Simulation summary

According to DFT (PBEsol), Zr2Nb2Ta4SiGe3 [I4mm] has a calculated band gap of 0.00 eV.
At the HSEsol level, Ir1 Mn2 N1 [No. 187] shows a calculated band gap of 0.00 eV.
According to DFT (PBEsol), the (001) surface of WRu2 [I41/amd] (5.9 Å film) has a calculated band gap of 0.00 eV.
At the HSE06 hybrid DFT level, Ca1 Mg1 N3 Ta1 [No. 11] shows a calculated band gap of 1.91 eV.
At the HSE06 hybrid DFT level, In1 Pd6 Y2 [No. 164] shows a calculated band gap of 0.00 eV.
Experiment gives NiAl (Pm-3m) a band gap of 0 eV (CsCl structure, metallic, no gap). At the HSE03 level, B2 nickel monoaluminide shows a calculated band gap of 0.00 eV.
At the HSEsol+SOC level, the (10-10) surface of NbAu2 [P6/mmm] (12.0 Å film) shows a calculated band gap of 0.00 eV.
At the r2SCAN meta-GGA level, the (10-10) facet of C3 Hf2 Nb1 [No. 164] (11.1 Å thick layer) shows a calculated band gap of 0.00 eV.
According to BLYP+D3, sodium azide [No. 12] has a calculated band gap of 4.02 eV.
At the HSE06 hybrid DFT level, the (100) facet of Ag1 Na2 O4 P1 [No. 121] (12.1 Å thick layer) shows a calculated band gap of 2.19 eV.
At the DFT-LDA level, the (100) facet of Ag1 Cu2 Ni1 [No. 139] (7.5 Å thick layer) shows a calculated band gap of 0.00 eV.
At the DFT-LDA level, the (11-20) facet of Ga1 Ge1 Y1 [No. 156] (10.3 Å thick layer) shows a calculated band gap of 0.00 eV.
At the HSE03 level, the (010) facet of Al2 Ca2 Ga1 [No. 12] (6.7 Å thick layer) shows a calculated band gap of 0.00 eV.
According to r2SCAN meta-GGA, the (100) facet of Ga1 In2 P2 Sb1 [No. 119] (10.5 Å thick layer) has a calculated band gap of 0.65 eV.
At the HSE03 level, the (110) surface of NiGaO3 [R-3] (8.0 Å film) shows a calculated band gap of 1.22 eV.
According to HSE06 hybrid DFT, the (110) facet of Mo1 N3 Y1 [No. 26] (12.1 Å thick layer) has a calculated band gap of 2.29 eV.
According to GAM, the (11-20) facet of Cr1 Mo2 N4 V1 [No. 156] (6.9 Å thick layer) has a calculated band gap of 0.00 eV.
At the HSE06 hybrid DFT level, Cu2ZrS3 [Cm] shows a calculated band gap of 1.03 eV.
At the r2SCAN meta-GGA level, Cu3Si [P63/mmc] shows a calculated band gap of 0.00 eV.
At the HSE12s level, As2 Ba1 O8 Ti1 [No. 147] shows a calculated band gap of 4.90 eV.
At the HISS level, Ge1 Pr1 Si1 [No. 74] shows a calculated band gap of 0.00 eV.
According to HSE06 hybrid DFT, Al4 In1 Ni8 Sn1 Y2 [No. 12] has a calculated band gap of 0.00 eV.
According to DD-RSH-CAM, La1 O8 Ta2 Y1 [No. 5] has a calculated band gap of 6.71 eV.
According to r2SCAN meta-GGA, As2 Bi3 La6 Sb1 [No. 12] has a calculated band gap of 0.00 eV.